Formula & Space group & Case & Theory & Remark & Result \\
\hline
CHNH2* → CHNH* + H* on the Al-terminated Al3Ti(110) surface & - & - & RPBE//rev-vdW-DF2 & not checked against measurements & reaction energy relative to isolated adsorbed species, without coadsorbate interactions -0.08 eV \\
gas-phase ion-pair formation e⁻ + Si(nPr)(OMe) → Si(nPr)⁺ + OCH3⁻ + e⁻ & - & - & CCSD(T)//ωB97X-D3(BJ) & not checked against measurements & thermochemical reaction threshold ΔE(0 K) 9.90 eV \\
wurtzite AlN & P6_3mc & point defect Ge_Al, net spin moment: 0 μB for charge +1, 1 μB for charge 0 & HISS + one-dimensional multiphonon theory with HSE06 coupling & one charge is never the lowest (negative U); from an extrapolated curve; other routes probably dominate; near or past the s-wave limit, so it only shows fast capture; such values missed their lab check badly, and real capture can be far faster & σn(T = 300 K) for direct multiphonon capture of an electron at a defect of charge +1 6.1e-14 cm² \\
cubic CaIn & Pm-3m & r2SCAN-relaxed structure & r2SCAN meta-GGA & the lattice has imaginary phonons at 295 K in one or more functionals & Sharvin conductance per unit area through the (001) plane 0.499 ×10¹⁵ S/m²; Sharvin conductance per unit area through the (110) plane 0.610 ×10¹⁵ S/m²; Sharvin conductance per unit area through the (111) plane 0.671 ×10¹⁵ S/m² \\
a-SiO2 with an OH site density of 4.1 sites/nm² & - & reaction [C2H3O2]* + HfCp2Cl2 → Cl* + [C2H3O2]Hf(C5H5)2Cl (HfCp2Cl2 = dichlorobis(cyclopentadienyl)hafnium) at a full inhibitor layer of acetic acid (bound by AcOH + OH* → C2H3O2* + H2O; 3.4 per nm²), 1.45 nm² periodic slab model & HSE06-D3(BJ)//r2SCAN+rVV10 & not checked against measurements; a spectator ligand has slipped on or left its metal; from a constrained structure, not a true saddle; one patch of a glass that a learned potential made; the slab has a lower form & transition-state energy referenced to the reactants at infinite separation 1.38 eV; energy barrier with respect to the adsorbed state 2.39 eV \\
gaseous BCl2(dmae) & - & name: dichloro(2-dimethylaminoethoxy)borane & binary-encounter-Bethe (BEB) theory on Hartree-Fock orbitals with an ωB97M-V threshold & not checked against measurements & rate coefficient for ionization by electron impact (Maxwell–Boltzmann distribution, k_BT_e = 2 eV) 3.5e-16 m³/s; rate coefficient for ionization by electron impact (Maxwell–Boltzmann distribution, k_BT_e = 3 eV) 3.2e-15 m³/s; rate coefficient for ionization by electron impact (Maxwell–Boltzmann distribution, k_BT_e = 5 eV) 2.3e-14 m³/s; rate coefficient for ionization by electron impact (Maxwell–Boltzmann distribution, k_BT_e = 10 eV) 1.3e-13 m³/s \\
one Li atom on free-standing pristine monolayer InSe & - & - & RPBE on r2SCAN+rVV10 geometries & the same calculation in r2SCAN+rVV10 missed its lab check; may not be converged & adsorption energy at the most stable site, relative to the isolated atom (positive = bound) 1.44 eV; transition-state energy relative to the isolated atom, for passage through the sheet -0.30 eV \\
corundum (Al2O3) & - & Cu_i–N_O, ground-state configuration in each charge state & DD-r2SCAN & the supercell may bias an open shell's anisotropy; not checked against measurements & lowest eigenvalue of the elastic dipole tensor in charge state +1, with the Fermi level at the VBM (positive for lattice expansion) 9.9 eV; middle of the three eigenvalues of the elastic dipole P, charge state q = +1, Fermi level pinned at the VBM, P > 0 for expansion 14.2 eV; elastic dipole tensor, max. principal value (q = +1, EF at VBM, > 0 for expansion) 35.0 eV \\
Ce-doped polar orthorhombic Hf0.5Zr0.5O2 (Pca2₁) with Ce on 12.5% of cation sites & - & (111) film, +2% biaxial strain, Hf14Zr14Ce4O64 SQS cell, single domain, axis 1 = long axis, axis 3 ∥ P (fluorite reference) & DFT-LDA & not checked against measurements & stiffness coefficient C44 78 GPa; stiffness coefficient C55 69 GPa; stiffness coefficient C66 103 GPa \\
bare Ru(0001) & - & reaction HfCp(NMe2)3 → C11H22HfN3* + H* (by C-H scission; HfCp(NMe2)3 = (cyclopentadienyl)tris(dimethylamido)hafnium) at a full inhibitor layer of (dimethylamino)trimethylsilane (bound by SiMe3(NMe2) → SiC5H14N* + ½ H2; 1.9 per nm²), less one molecule per cell,, 1.57 nm² cell, gas at 10 Pa & transition-state theory on rev-vdW-DF2//r2SCAN+rVV10 & not checked against measurements; with estimated vibrations & Arrhenius Ea of the reaction from the adsorbed state at 250 °C 0.41 eV; log10 of the surface reaction rate constant relative to the adsorbed state, k in s⁻¹, T = 250 °C 9.2; common logarithm of the rate coefficient for the reverse process (per second) at 250 °C 4.8; log10 of the fraction of impinging molecules that react at 250 °C 0.0 \\
entrance-channel complex of the gas-phase TaI5 + CH3OH → Ta(CH3O)I4 + HI protolysis & - & in the singlet electronic state & ωB97X-D3(BJ) & - & S − S(separated reactants) at 298 K and 1 bar -151.6 J/(mol K); net charge of the first reactant fragment from Hirshfeld population analysis -0.19 e \\
perovskite SrTiO3 with 1 Sr replaced by La and 1 Ti by Sc in a supercell of 8 formula units & - & one quasi-random cell, stress-free, space group R3, pseudocubic axes a ≤ b ≤ c & PBEsol on r2SCAN+rVV10 geometries & not checked against measurements & average Born effective charge of Sr along the a axis 2.56 e; average Born dynamical charge of Sr along b 2.56 e; ⟨Z*cc⟩ of Sr 2.56 e; average Born effective charge of La along the a axis 4.19 e; average Born dynamical charge of La along b 4.19 e; ⟨Z*cc⟩ of La 4.19 e \\
low-density a-InGaZnO4 (ρ = 5.24 g/cm³) & - & O atom (of a hydroxyl; neighbours Zn at 1.97 Å (which has 4 O), In at 2.22 Å (5 O), In at 2.46 Å (3 O); H at 0.975 Å; 0.97 Å from the defect) at interstitial H (charge -1; as a hydroxyl; nearest metals Zn at 2.5 Å, In at 2.5 Å, In at 2.6 Å, Zn at 2.6 Å and In at 3.6 Å) & HSE06 on r2SCAN geometries & such values missed their lab check; a learned potential made the glass; metals trap two of the electrons, and in HSE06 such forms are almost never as stable as charge +1; includes a lasting rearrangement of the glass & ¹⁷O quadrupole coupling C_Q (eQV_zz/h) -5.08 MHz; electric field gradient asymmetry parameter 0.85 \\
C2 adsorbed on Si/Ti-terminated C54-TiSi2(131) (axes a < b < c) & - & - & optB88-vdW//rev-vdW-DF2 & the same calculation in rev-vdW-DF2 missed its lab check & formation energy relative to CH4(g) and H2(g) 2.84 eV \\
(310) twin boundary of MnP-structured NiSi & - & - & r2SCAN meta-GGA & not checked against measurements & ideal work of separation 3.39 J m⁻² \\
monolayer MoS2, with one top S in 16 missing & - & etch step Br2(g) → Br (held as an anion, near the surface but with no covalent bond to it) + Br (on 3 Mo) (Br2 breaking its Br-Br bond), lateral cell size: 1.40 nm² & r2SCAN+rVV10 & not checked against measurements; no saddle was found & energy barrier measured from the path's initial state 0.00 eV \\